Simulation summary

Crystal  Case  Method  Remark  Ground-state partial charge on Mo from Bader analysis [e]  net Bader charge of the core-ionized molybdenum atom, core-hole charge included [e]
bare (110)-oriented molybdenum surface  surface Mo atom (bonded to H and 10 Mo, and to 2 C of the adsorbate; 0.2 Å above the adsorbate-free surface's top heavy atom) beside intact adsorbed (benzene)(1,3-cyclohexadiene)ruthenium, at a coverage of 0.89/nm²  r2SCAN on r2SCAN+rVV10 geometries  partly dissociated, with a bond stretched by over 18%  0.30  -0.15